Formula	Space group	System	Method	Remark	Result
HfZrO4	Pc	La on Zr's site next to Y on Zr's site, an ordered alloy	HSE06	-	transition level ε(0/-2) measured from the VBM 1.07 eV; transition level ε(0/-2) measured down from the CBM 4.52 eV
Al4 Br4 La5	I4/mcm, #140	(001) facet, terminated by half a plane of Br, with Br beneath	r2SCAN+rVV10	-	work function φ 3.46 eV
hexagonal gallium nitride	-	Sn–Ge complex (Sn$_\text{Ga}$–Ge$_\text{Ga}$)	HSE06	shallow levels aren't counted	charge state stable across the entire band gap 2 e
Sc4ZrO	C2/c	(001) surface, ending in Zr over Sc	r2SCAN	-	work function φ 3.18 eV